First-principles data

We ran r2SCAN on a Ga atom (bonded to 4 O; 3.68 Å from the defect) at an O vacancy holding two H (charge 0; as two H on metals; the missing O was bonded to 3 Ga; nearest metals Ga at 2.1 Å, Ga at 2.3 Å, Ga at 2.9 Å, Zn at 3.0 Å and Ga at 3.2 Å) in In-Ga-Zn oxide (amorphous, 1:4:1 metal atomic ratio) (remark: such values missed their lab check; a learned potential made the glass; includes a lasting rearrangement of the glass) and found that its ⁷¹Ga quadrupolar coupling constant C_Q is -13.5 MHz and its EFG asymmetry parameter η is 0.85.
When a Si atom (in Cl3Si; bonded to 3 Cl, and to Ge of the surface) of reacted SiCl4 (split into Cl3Si (on Ge) and Cl (on Si)) on buckled-dimer Si0.5Ge0.5(100)p(2×2) surface without adsorbates (surface coverage 0.82 nm⁻²) is calculated with r2SCAN+rVV10 (remark: one random arrangement of the alloy; other products may be lower), the smallest bonded Si–Cl distance is 2.04 angstrom, the longest Si–Cl bond is 2.06 angstrom, the adsorbate–surface Si–Ge bond length is 2.35 angstrom and the z coordinate relative to the highest non-hydrogen atom of the slab without adsorbate is 1.7 angstrom.
We ran r2SCAN with HSE06 band edges on Be on Sc's site in cubic Sc2O3 (Ia-3) (on the 24d site with 6 O neighbours at a mean 2.12 Å) (remark: this method missed its lab check) and found that its most positive stable charge state is 3 e and its lowest stable charge state q is -1 e.
When Zr on La's site next to a vacancy of O in hexagonal La2O3 (P-3m1) (charge +2, spin 1/2, on the O site with 4 La at a mean 2.39 Å, about C3v symmetry) is calculated with r2SCAN on HSE06 geometries, the total net spin on lanthanum atoms is 0.66 electrons, the total net spin on oxygen atoms is 0.29 electrons and the total net spin on zirconium atoms is 0.06 electrons.
When the oxidative addition IrCl(CO)2(g) + H2O(g) → IrH(OH)Cl(CO)2(g) is calculated with ωB97M-V//ωB97X-D3(BJ) (remark: this method missed its lab check on transition metals' reaction enthalpies), the ΔG_rxn (100 °C, 1 bar) is 13.7 kJ/mol.
We ran rev-vdW-DF2 on an ordered monolayer of the alkene C10H20 (Si-H* + R-CH=CH2 → Si-CH2CH2R*, R = octyl) on Si(110):H (1 H per topmost Si) (4.79 molecules/nm², 2 per cell) (remark: not checked against measurements) and found that its grafting energy per molecule from the vapour onto the ungrafted surface (favourable when negative) is -1.92 eV and its reaction energy per unit area relative to the uncoated surface and gas-phase molecules (negative = favorable) is -9.2 eV/nm².
We ran PBEsol on interstitial In in theta-Al2O3 (C2/m) (in the lowest form on its migration path) (remark: a rival form or path lies close; not checked against measurements) and found that its relaxation volume ΔV_rel of the +1 charge state, Fermi energy at the valence band edge is 28.9 Å3 and its relaxation volume at charge +1, Fermi level at the bottom of the conduction band is 36.1 Å3.
We ran transition-state theory on r2SCAN+rVV10 on the reaction Si-O + H2S → Si-SH + H-O of one molecule with one Si-O bond in OSG network (SiCOH) of composition Si32C16O48H32 whose bridging units are 25% CH2 (at a typical Si–O–Si linkage of 144°, breaking bond 1.63 Å, target Si bonded to 4 O, leaving O to 2 Si) (remark: not checked against measurements; the glass is a bond-switching model; may be several orders of magnitude too high; no tunnelling or back reaction) and found that its lg k at 25 °C (rate constant k in s⁻¹, reactant molecule already beside the bond) is -35.8 and its log10 of the number of reactions per bond per second at 25 °C when equilibrated with the gas at 1 bar is -35.8.
When an O atom (bonded to 4 Zn at 1.93 to 2.18 Å) in amorphous oxide of In and Zn in the atomic ratio 1:3 (pristine structure from quench run 5) is calculated with LAK on r2SCAN geometries (remark: such values missed their lab check; a learned potential made the glass; the sign means little, as η is near 1), the C_Q(¹⁷O) is -2.62 MHz.
When an excess Zn atom in non-crystalline WO3 (midgap Fermi level) is calculated with r2SCAN+rVV10 on r2SCAN geometries (remark: not checked against measurements; a learned potential made the glass), the preferred charge state is 2 e.
When Mn diffusion along the Σ27 (115)[1-10] symmetric tilt grain boundary in fcc Cu is calculated with RPBE (remark: the same calculation in r2SCAN missed its lab check; may depend on the cell's width), the E_m of the Mn interstitial/interstitialcy along [55-2] is 0.92 eV.
We ran DD-r2SCAN on a Ga monovacancy neighboring Sn at the Ga position in zinc-blende gallium(III) arsenide (F-43m) (spin state with total moment 1 μB for defect charge -1 and 0 μB for defect charge -2) (remark: from an extrapolated curve; such values missed their lab check) and found that its lattice relaxation energy in charge state -1, starting from the relaxed structure of charge state -2 is 0.13 eV and its Huang–Rhys factor for lattice relaxation after the charge-state change -2 → -1, evaluated in charge state -1 is 11.
When an O atom (bonded to 1 In, 1 Ga and 2 Zn at 1.87 to 2.12 Å) in In-Ga-Zn oxide (amorphous, 3:1:1 metal atomic ratio) (pristine structure from quench run 5) is calculated with r2SCAN with semicore states (remark: such values missed their lab check; a learned potential made the glass), the C_Q(¹⁷O) is -2.08 MHz.
When an unsupported 5-cation-layer HfO2 (101) slab cleaved from the tetragonal P42/nmc phase (2 O removed from each face of the 45 Å² slab cell with 2 F added for each one, indexed using cell edges of 3.6, 3.6 and 5.2 Å) is calculated with r2SCAN on r2SCAN+rVV10 geometries (remark: not checked against measurements; the bare film is only metastable; it may have no barrier to the lower form; only metastable), the ΔE per O → 2 F exchange vs. the bare slab (HF in, H2O out, negative if favorable) is -2.275 eV.
We ran PBEsol on Zn0.67Mg0.33O (wurtzite), La content 8.33% of cation sites, compensating cation vacancies 4.17% of cation sites (zero stress, one Zn26Mg16La4O48 SQS supercell, coherent switching path through the planar layered-hexagonal structure) (remark: the same calculation in r2SCAN+rVV10 missed its lab check; includes an atom's hop to another site; real films switch at far lower fields) and found that its ideal coercive field from the steepest point of the switching energy profile, forward is 13.2 MV/cm and its backward intrinsic coercive field (maximum-slope estimate from the switching path) is 15.3 MV/cm.
We ran ωB97M-V//ωB97X-D3(BJ) on the gas-phase oxidative addition Pt(CH3)2(cod) + HBr → PtH(CH3)2(cod)Br (cod: 1,5-cyclooctadiene) and found that its transmission coefficient κ (Eckart tunneling, highest TS, 100 °C) is 1.1, its transmission coefficient κ (Eckart tunneling, highest TS, 200 °C) is 1.1, its transmission coefficient κ (Eckart tunneling, highest TS, 300 °C) is 1 and its transmission coefficient κ (Eckart tunneling, highest TS, 400 °C) is 1.